Computed values

* otherwise H-covered 4H-SiC(000-1), reaction SiH3CH3(g) → SiH2CH3* + H* (dissociative adsorption) at two neighbouring top atoms (bare C and bare C), 0.98 nm² cell: transition-state theory on r²SCAN+rVV10 (remark: this method missed its lab check on barriers; a spin crossing wasn't calculated; its electronic state is in doubt) log10 r (r in s⁻¹ per free site), from the gas phase at 1 Torr and 1100 °C 2.4, log10 r (r in s⁻¹ per free site), from the gas phase at 1 Torr and 1350 °C 2.5, log10 r (r in s⁻¹ per free site), from the gas phase at 1 Torr and 1600 °C 2.6
* an isolated pair of neutral Ne and Sr atoms, lowest electronic state found, spin-unrestricted: scalar-relativistic r²SCAN expectation value of the S² operator with the atoms 1.8 Å apart 0.00, expectation value of the S² operator with the atoms 2 Å apart 0.00, expectation value of the S² operator with the atoms 2.2 Å apart 0.00, expectation value of the S² operator with the atoms 2.4 Å apart 0.00, expectation value of the S² operator with the atoms 2.6 Å apart 0.00, expectation value of the S² operator with the atoms 2.8 Å apart 0.00